DFT results

[WC] AlGeSc(001) surface (space group I4/mmm), film thickness 13.7 Å (remark: doubtful: it includes the strain energy of another functional's geometry): specific surface energy = 1.0 J/m²
[BEEF-vdW] Sr2Zn7In (space group P-4m2): electronic density of states near the Fermi level (within about 0.4 eV) = 0.485 states/eV per atom
[DFT-r2SCAN] Sr2CuO3 (space group Immm): electronic density of states near the Fermi level (within about 0.4 eV) = 0.134 states/eV per atom
[DFT-HSE06] Ba3Nb2O9Y (space group P-3m1), Y_i^0 defect, calculated in a cell of 30 atoms (remark: doubtful: the run may have ended in a false, metastable or unconverged electronic or spin state): electronic density of states near the Fermi level (within about 0.4 eV) = 0.208 states/eV per atom
[DFT-PBEsol] Cu17In2 (space group R-3m), Ge_In defect, substituted fraction x = 1/4: electronic density of states near the Fermi level (within about 0.4 eV) = 0.347 states/eV per atom
[HSE06+D3(BJ)] AcBrFI (space group R3m), ultrathin sheet, 1L: calculated E_gap = 4.7 eV
[TM] NbPdSi (space group Pnma), vanadium at the Nb position, 25% V doping: electronic density of states near the Fermi level (within about 0.4 eV) = 0.616 states/eV per atom
[DFT-PBEsol] ScSe2Y (space group R3m), V_Se^0 defect (site 2 of 2), calculated in a cell of 28 atoms: electronic density of states near the Fermi level (within about 0.4 eV) = 0.482 states/eV per atom